Simulation summary

| Compound | Symmetry | Case | lab value | Method | Remark | Result |
|---|---|---|---|---|---|---|
| BiBO3 | P21/c | Bi vacancy, in the growth that favours it most | - | r2SCAN with HSE06 band edges | - | charge-state +1 formation energy (EF at the VB maximum) 4.71 eV; charge-state -2 formation energy (EF at the VB maximum) 6.37 eV; charge-state -3 formation energy (EF at the VB maximum) 7.70 eV |
| Lu2Ru1.25Sn0.75O7 | Fd-3m | statistically disordered mixed crystal | - | r2SCAN | - | volume per atom 11.9 Å3/atom |
| TiBa2S4 | Pnma | aluminum substitutional on titanium (Al_{Ti}) | - | HSE06 | - | E(+1/-1) - E_VBM 0.90 eV; E_CBM - E(+1/-1) 2.06 eV |
| Rh5Ge3 | Pbam | (010) face, RhGe-terminated, with Rh beneath | - | r2SCAN | - | electron work function 4.71 eV |
| PtO | P42/mmc | - | formation enthalpy -71.2 kJ/mol (298 K) | r2SCAN | - | heat of formation -0.40 eV/atom |
| T2-MgAl2C2 | P-3m1 | Al vacancy | - | r2SCAN with HSE06 band edges | - | unpaired-electron count n_unp at a net charge of -2 1; unpaired-electron count n_unp at a net charge of -3 0.00 |
| ZnHg2S3 | Cmc21 | - | - | r2SCAN with HSE06 band edges | - | n-type doping limit below the CBM -0.48 eV |
| wurtzite GaN | - | vacancy-mediated fluorine diffusion on the nitrogen sublattice, 3+ charge state | - | r2SCAN | The guest and the vacancy have formal charges of one sign, so they may repel, and be kept together only by the definition; this method missed its lab check | Em in the (0 0 1) plane 3.35 eV |
| Pd3Ca2Ge | R-3m | (0001) face, Ge-terminated, with Ca beneath and, on the other side, Ca-terminated, with 3 Pd beneath | - | r2SCAN | - | average surface energy 1.05 J m-2; directionally averaged mean tensile surface stress f 2.3 N/m |
| CaBa2C6O6N6 | R-3 | - | - | r2SCAN with HSE06 band edges | - | p-type pinning level above the valence band edge 1.95 eV; n-type doping limit below the CBM 1.36 eV |
| zincblende AlAs | F-43m | vacancy-vacancy pair (V_{Al}–V_{As}) | - | HSE06 | v_Al(+1) can rearrange into a lower defect; v_Al can rearrange into a lower defect | pairing energy (Fermi energy at the valence band edge, positive means attraction) 1.71 eV |
| K2CdPb | Cmcm | (110) surface, ending in K over Pb | - | r2SCAN | - | outward relaxation of surface K atoms relative to the slab center -0.32 Å |
| Ca4O3(OH)2 | P-3m1 | - | - | r2SCAN+rVV10 | - | theoretical monolayer band gap 3.74 eV |
| bcc W | - | vacancy-mediated titanium diffusion on the tungsten sublattice | - | r2SCAN | - | 3D migration barrier 1.93 eV; energy of the highest-lying transition state in which the impurity atom moves 1.31 eV; diffusivity activation energy EA 5.64 eV; E_form(vacancy) 3.67 eV; solute-vacancy binding energy (positive = attractive) -0.04 eV |
| AlZnGd3S7 | P63 | (10-10) face, terminated by a half layer of Zn, with S beneath | - | r2SCAN | - | surface energy σ 0.55 J m-2 |
| beta-Ga2O3 | - | lithium-titanium pair (Li_{Ga}–Ti_{Ga}) | - | HSE06 | shallow levels aren't counted | highest thermodynamically stable charge state 2 e; lowest stable charge state -1 e |